DFT results

formula  space group  method  calculated band gap E_g [eV]
GaO5PbTa  No. 15  HSE06 hybrid DFT  4.00